DFT results

r2SCAN run on TaNiPd in Cmcm finished: volume = 14.1 Å³ per atom
r2SCAN run on BaLaAu2 in P21/m finished: resistivity times mean free path along worst axis = 25.9 ×10⁻¹⁶ Ω m²
r2SCAN run on Co2IrNi3 in Cmmm finished: shear modulus = 94.5 GPa, Young's modulus = 250 GPa, Poisson ratio = 0.32, density = 11.8 g/cm³, hydrostatic bulk modulus = 232 GPa, universal anisotropy index = 3.1
HSE06 run on In2TiO5 (indium titanate) in Cmcm finished: theoretical least direct gap = 4.48 eV, theoretical band gap with spin-orbit coupling = 4.17 eV
r2SCAN+U run on RbRaUO4 in I4mm finished: energy above hull = 0.0 meV/atom, density = 7.55 g/cm³
HSE06 run on Ag2BaGeTe4 in I222 finished: theoretical band gap with spin-orbit coupling = 0.06 eV
r2SCAN+U run on Co3K8O8 in C2/m finished: theoretical band gap = 2.01 eV
r2SCAN run on K4O12Pu3Sc in Im-3m finished: volume = 14.8 Å³ per atom
r2SCAN run on HfRuIrAl in F-43m, 193Ir Mössbauer spectrum finished: isomer shift against Ir metal (Ir) = 0.23 mm/s, quadrupole splitting (Ir) = 0.00 mm/s
r2SCAN run on IrLa2Pd3Sb4 in P-4m2 finished: unscreened plasma energy of free electrons = 3.53 eV, least unscreened plasma energy over polarisations = 2.76 eV, lowest plasmon = 14.27 eV, sunlight absorbed by an opaque piece = 45 %, daylight through a 10 nm film = 31 %, width of hyperbolic range = 0.00 eV
r2SCAN run on Ru6Si5Ti in Cmmm finished: reflectance (450 nm) = 49 %, reflectance (550 nm) = 44 %, reflectance (633 nm) = 43 %, reflectance (650 nm) = 43 %
HSE06 run on Np3Rb4S8U in R-3m finished: theoretical band gap = 0.75 eV
r2SCAN run on HfMoTa4 in C2/m finished: volume = 18.2 Å³ per atom
r2SCAN run on La16Al13 in P-62m finished: nearest neighbours (Al–Al) = 2.66 Å, nearest neighbours (La–Al) = 3.22 Å
r2SCAN run on Ca9O2Sn3 in P-3m1 finished: field gradient Vzz (O) = -0.015 ×10²¹ V/m², field gradient's asymmetry (O) = 0.00, quadrupole coupling size (O) = 0.0092 MHz, highest NQR line (O) = 0.0028 MHz
r2SCAN run on N3ScW in P2_1/m finished: shear modulus = 55.8 GPa, Young's modulus = 141 GPa, Poisson ratio = 0.27, density = 6.65 g/cm³, hydrostatic bulk modulus = 86.9 GPa, universal anisotropy index = 2.6
r2SCAN run on S22Tm15 in C2/m finished: mean Bader charge (Tm) = 1.97 e, mean Bader charge (S) = -1.34 e
r2SCAN run on CoIn3Y4 in P4/mmm finished: permittivity at 633 nm (ε1) = 1.8, permittivity at 633 nm (ε2) = 19
r2SCAN run on Fr3H6Mn in Fm-3m finished: states at the Fermi level = 0.21 per eV per atom
r2SCAN run on Nb14PtW in Cmmm finished: plasma frequency = 5.64 eV, rms Fermi velocity = 4.89 ×10⁵ m/s, resistivity times mean free path = 8.08 ×10⁻¹⁶ Ω m², lowest plasma frequency = 4.93 eV, highest plasma frequency = 6.69 eV, resistivity times mean free path along best axis = 5.74 ×10⁻¹⁶ Ω m²
r2SCAN run on LaRhO3 (lanthanum rhodium oxide) in Cmcm finished: bulk over shear modulus = 2.39, longitudinal sound speed = 6.22 km/s, transverse sound speed = 3.22 km/s, mean sound speed = 3.61 km/s, Debye temperature = 465 K, minimum lattice thermal conductivity = 1.3 W/(m K)
r2SCAN run on Er4Ge6Os7 in Im-3m finished: mean Bader charge (Er) = 1.64 e, mean Bader charge (Os) = -0.74 e, mean Bader charge (Ge) = -0.23 e
r2SCAN run on Hg5Mn2 in P4/mbm finished: net moment = 0.00 μB per atom
r2SCAN run on AuCu3Pd2 in Cmmm finished: elastic constant (C11) = 241 GPa, elastic constant (C12) = 112 GPa, elastic constant (C13) = 160 GPa, elastic constant (C22) = 240 GPa, elastic constant (C23) = 161 GPa, elastic constant (C33) = 174 GPa
r2SCAN+rVV10 shifted to the HSE06 gap run on Se5Sn4Sr in Immm finished: refractive index at 589 nm (along a) = 4.69, refractive index at 589 nm (along b) = 4.92, refractive index at 589 nm (along c) = 5.30
r2SCAN run on Ba3SrZn8 in P3m1 finished: shear modulus = 18.6 GPa, Young's modulus = 47.1 GPa, Poisson ratio = 0.27, density = 5.81 g/cm³, hydrostatic bulk modulus = 32.4 GPa, universal anisotropy index = 0.44
r2SCAN run on Ag2GeS4Sb in Pmn2_1 finished: volume = 23.8 Å³ per atom
r2SCAN run on Ca4RhAg in P4/mmm finished: interband ε2 (3 eV) = 4.5, interband ε2 (5 eV) = 3.1
r2SCAN run on AuCu4La2Si3 in P-4m2 finished: permittivity at 633 nm (ε1) = -2.1, permittivity at 633 nm (ε2) = 15
r2SCAN run on F6NaOsRb in P312 finished: distance to the valence top of the other spin = 0.62 eV
r2SCAN run on KLaP2S6 in P2_1/c finished: electrons per atom (filled shells, S 3p) = 4.6, band centre from the valence band top (filled shells, S 3p) = -1.94 eV
r2SCAN shifted to the HSE06 gap run on BK2NaO3 in C2 finished: onset of direct absorption at 1 per μm = 5.63 eV, theoretical onset above band gap = 1.02 eV, onset of direct absorption at 10 per μm = 6.29 eV, direct absorption at 589 nm = 0.00 per μm, efficiency of an ideal solar cell 0.5 μm thick by direct absorption = 0.0 %